DFT results

| Compound | Case | Theory | Remark | Result |
|---|---|---|---|---|
| amorphous InGaZnO4 (cooled at 270 K/ps) | O atom (neighbours Zn at 1.93 Å (which has 4 O), Zn at 2.09 Å (4 O), In at 2.18 Å (4 O), In at 2.23 Å (6 O); 3.15 Å from the defect) at an O vacancy (charge 0; the missing O was bonded to 2 In and 1 Ga; nearest metals In at 1.7 Å, In at 1.8 Å, Ga at 2.4 Å, Ga at 3.5 Å and In at 3.7 Å), 1 eV broadening, energy scale calibrated to ZnO's measured peak | r2SCAN with half a core hole | such values missed their lab check; a learned potential made the glass; includes a lasting rearrangement of the glass | energy of the 5th of 5 peaks in the oxygen K-edge X-ray absorption spectrum 545.0 eV |
| amorphous indium gallium oxide with an atomic In:Ga ratio of 1:1 | O atom (neighbours In at 2.03 Å (which has 5 O), In at 2.09 Å (6 O), In at 2.12 Å (5 O)), quenched, defect-free, sample ID 5, 1 eV broadening applied, energy calibrant: measured ZnO peak | r2SCAN with a full core hole | such values missed their lab check; a learned potential made the glass | energy of the 5th of 5 peaks in the oxygen K-edge X-ray absorption spectrum 546.6 eV |
| amorphous In-Ga-Zn oxide (In:Ga:Zn = 1:4:1) | O atom (neighbours Ga at 1.81 Å (which has 4 O), Zn at 1.92 Å (4 O), Zn at 1.97 Å (4 O); 2.63 Å from the defect) at an O vacancy (charge +2; the missing O was bonded to 2 Ga and 2 Zn; nearest metals Ga at 2.0 Å, Zn at 2.4 Å, Ga at 2.8 Å, Zn at 2.9 Å and Zn at 3.3 Å), 1 eV broadening, energy scale calibrated to ZnO's measured peak | r2SCAN with half a core hole | such values missed their lab check; a learned potential made the glass | energy of the 5th of 6 peaks in the oxygen K-edge X-ray absorption spectrum 542.3 eV; energy of the 6th of 6 peaks in the oxygen K-edge X-ray absorption spectrum 545.5 eV |
| amorphous indium zinc oxide with an atomic In:Zn ratio of 5:1 | O atom (neighbours In at 2.04 Å (which has 5 O), In at 2.08 Å (5 O), In at 2.20 Å (6 O)), quenched, defect-free, sample ID 5, 1 eV broadening applied, energy calibrant: measured ZnO peak | LAK with a full core hole on r2SCAN geometries | such values missed their lab check; a learned potential made the glass | energy of the 5th of 5 peaks in the oxygen K-edge X-ray absorption spectrum 547.0 eV |